Calculated properties

cleavage of the Si–O bond in Si(CH3)3-OSi(OH)3 (a model cluster for a silylated oxide or low-k dielectric) by aqueous HF2⁻, 3 additional explicit water molecules, 1 M etchant, associative mechanism by DLPNO-CCSD(T)/CBS//B3LYP-D4 plus ωB97M-V/SMD solvation (remark: this method missed its lab check; the change with temperature is unreliable) -> log10(k_Eyring/s⁻¹) per bond at 80 °C with 1 mol/L etchant -2.6